DFT (LDA) predicts that Nb3W (space group R-3m) has a density of electronic states g(E) within roughly 0.4 eV on either side of the Fermi level of 1.144 states/eV per atom. DFT-HSE06 gives Hf₂RuAl₃ (space group P6₃/mmc, hexagonal) a density of electronic states g(E) within roughly 0.4 eV on either side of the Fermi level of 0.499 states/eV per atom. rev-vdW-DF2 gives iodine on the tellurium site (ITe) (site 2 of 3) in HfZrSeTe₃ (space group Cm, monoclinic) (1/18 substitution) a density of electronic states g(E) within roughly 0.4 eV on either side of the Fermi level of 0.285 states/eV per atom. optB88-vdW predicts that RuPt₄Pd (space group P4/mmm, tetragonal) has a density of electronic states g(E) within roughly 0.4 eV on either side of the Fermi level of 1.298 states/eV per atom. OFR2 gives a neutral sulfur vacancy (VS) (site 2 of 6) in TaW₂S₆ (space group Cm, monoclinic) (27 atoms per supercell) a density of electronic states g(E) within roughly 0.4 eV on either side of the Fermi level of 0.334 states/eV per atom. DFT-r2SCAN gives copper on the iridium site (CuIr) in rutile-type IrO₂ (1/16 substitution) a density of electronic states g(E) within roughly 0.4 eV on either side of the Fermi level of 0.481 states/eV per atom, a spin polarization P close to the Fermi level of -4.83 %, a total magnetic moment per cell of 2.834 μB and a largest local magnetic moment (spin contribution) of 0.817 μB. vdW-DF-cx predicts that a neutral zinc vacancy (VZn) (9-fold site) in Sr₃Zn₈Ga₃ (space group P-1, triclinic) (28 atoms per supercell) has a density of electronic states g(E) within roughly 0.4 eV on either side of the Fermi level of 0.413 states/eV per atom. DFT-PBEsol predicts that MgTaNi₂ (space group P4/mmm, tetragonal) has a density of electronic states g(E) within roughly 0.4 eV on either side of the Fermi level of 0.695 states/eV per atom. DFT-PBEsol gives Hf₂Ta₂WC₅ (space group R-3m, rhombohedral) a density of electronic states g(E) within roughly 0.4 eV on either side of the Fermi level of 0.279 states/eV per atom. DFT-HSE06 predicts that Ga substituting for Ge in Sc4Rh7Ge6 (space group Im-3m) (1 in 12) has a density of electronic states g(E) within roughly 0.4 eV on either side of the Fermi level of 0.340 states/eV per atom. DFT-r2SCAN gives a neutral silicon vacancy (VSi) (site 3 of 6) in SnSi₆C₄Ge₃ (space group Cm, monoclinic) (42 atoms per supercell) a density of electronic states g(E) within roughly 0.4 eV on either side of the Fermi level of 0.136 states/eV per atom. WC predicts that a neutral Zr vacancy (15-fold site) in Zr3InN (space group Cmcm) (30-atom cell) has a density of electronic states g(E) within roughly 0.4 eV on either side of the Fermi level of 0.672 states/eV per atom. DFT (LDA) predicts that indium on the tantalum site (InTa) (site 1 of 2) in 6R-TaS₂ (1/8 substitution) has a density of electronic states g(E) within roughly 0.4 eV on either side of the Fermi level of 0.460 states/eV per atom. DFT-HSE06 gives a neutral Ni-on-Cu antisite in Sc2HfNiCu2Al3 (space group Cm) (27-atom cell) a density of electronic states g(E) within roughly 0.4 eV on either side of the Fermi level of 0.394 states/eV per atom. DFT-PBEsol predicts that antimony on the bismuth site (SbBi) in Au₇Bi (space group Fm-3m, cubic) (1/4 substitution) has a density of electronic states g(E) within roughly 0.4 eV on either side of the Fermi level of 0.337 states/eV per atom. rMS-RPBEl predicts that MgLaCuZn (space group F-43m, cubic) has a density of electronic states g(E) within roughly 0.4 eV on either side of the Fermi level of 0.544 states/eV per atom.